Computed values

Compound, Symmetry, Functional, Remark, Result
Y-Zr-Pd-Sn compound Y12ZrPd12Sn11, Amm2, r2SCAN, the magnetic order is undecided, site magnetic moment (max.) 0.11 μ_B; J_s 0.01 T; Fermi-level spin polarization magnitude 6 %
RuTaO5, P21/c, r2SCAN, -, site magnetic moment (max.) 1.07 μ_B; J_s 0.00 T; energetic preference for ferromagnetism over the lowest-lying alternative ordering -186 meV per magnetic atom
CuCrP2S6, P21/c, r²SCAN+rVV10, the magnetic order is undecided, site magnetic moment (max.) 2.76 μ_B; J_s 0.00 T; energetic preference for ferromagnetism over the lowest-lying alternative ordering 0.0 meV per magnetic atom
O28RuS4Te7, P1, r²SCAN+rVV10, the magnetic order is undecided, site magnetic moment (max.) 1.07 μ_B; J_s 0.04 T; energetic preference for ferromagnetism over the lowest-lying alternative ordering 0.0 meV per magnetic atom